Computed values

According to r²SCAN, La16RuO16Se3S8 [Cm] (remark: the magnetic order is undecided) has a magnetic moment per atom of 0.05 Bohr magnetons per atom.
According to r²SCAN, intermetallic Ti3MnCo4 [R-3m] has a magnetic moment per atom of 0.86 Bohr magnetons per atom.